{"formula": "Ga2RuHf", "sg": "#11", "xc": "r²SCAN", "interband imaginary permittivity ε″ at 3 eV": 16, "interband imaginary permittivity ε″ at 5 eV": 11}
{"formula": "Ga2Au2ZrHf", "sg": "#187", "xc": "r²SCAN", "Vzz(Hf) [×10²¹ V/m²]": -9.90, "EFG asymmetry (Hf)": 0.00, "unsigned quadrupole coupling constant (QCC) of Hf [MHz]": 807, "Hf NQR frequency ν_NQR (highest line) [MHz]": 173, "Vzz(Zr) [×10²¹ V/m²]": -6.53, "EFG asymmetry (Zr)": 0.00}